Calculated properties

SrSiF [R-3m] by r2SCAN+rVV10 => magnetic moment 0.00 Bohr magnetons per atom
Ac9Ca18P8NBr36 [P3m1] by r2SCAN+U ΔSCF, scaled to measurement => est. first 4f-to-5d transition energy of Ce(III) in absorption 2.28 eV
lead zinc titanium oxide Pb3ZnTi4O12 [R3], (11-20) facet by r2SCAN => surface energy 0.84 J m⁻²
2H-molybdenum disulfide [P63/mmc] by rev-vdW-DF2 => calculated bandgap 0.91 eV
ordered CoSb1.5As1.5 [R-3] by r2SCAN+rVV10 => B_0 110 GPa
Co-Rh-Pt compound Co2RhPt [Cmcm] by r2SCAN => magnetic moment 1.39 Bohr magnetons per atom
Ce3SbN [P63/mmc] by r2SCAN => B_0 50 GPa
hafnium zirconium iron silicide HfZrFe4Si2 [P4/mmm], (001) facet, no spin by r2SCAN (remark: may be polar) => surface energy 2.82 J m⁻²